Q: What does DFT-r2SCAN give for the chalcopyrite ZGP(101) surface?
A: The surface energy is 0.94 J/m².

Task: estimate the DFT-r2SCAN result for the Be5CO5(010) surface (Pmn21).
Answer: surface energy 0.05 J/m²

Task: estimate the DFT-r2SCAN result for the tetragonal lead(II) tungstate(101) surface.
Answer: surface energy 0.33 J/m²

Task: estimate the DFT-r2SCAN result for the (100) surface of HfNi3 (Pm-3m) (no spin).
Answer: surface energy 2.43 J/m²

Task: estimate the r2SCAN+rVV10 result for the PbSnGe2Te4(010) surface (Cm).
Answer: surface energy 0.44 J/m²

Q: What does r2SCAN+rVV10 give for the thallium(I) hexafluorosilicate(10-10) surface (P-3m1)?
A: The surface energy is 0.30 J/m².

Task: estimate the r2SCAN+rVV10 result for the Cs2In2Sb2I(107) surface (I4/mmm).
Answer: surface energy 0.28 J/m²

Q: What does DFT-r2SCAN give for the ZrTi3N3(31-1) surface (Cm)?
A: The surface energy is 1.64 J/m².